DFT results

At the r²SCAN+rVV10 level, antipolar Pbca ZrO₂ co-doped with 6.25% Al and 3.12% Si on the cation sublattice and charge-compensated by 1.56% vacancies on the O sublattice (relaxed lattice parameters and positions (zero stress), one Zr₂₉Al₂SiO₆₃ SQS, no configurational averaging) (remark: not checked against measurements; the polar phase is strongly distorted) shows an energy relative to the polar Pca21 phase of 15.9 meV per formula unit.
According to PBEsol, Al-doped antipolar Pbca ZrO₂ (Al on 6.25% of cation sites, compensating vacancies on 1.56% of O sites) with the dopants filling adjacent cation planes normal to the polar-phase b axis one after another (fully relaxed Zr₃₀Al₂O₆₃ supercell) (remark: not checked against measurements) has an energy relative to the polar Pca21 phase of 2.7 meV per formula unit.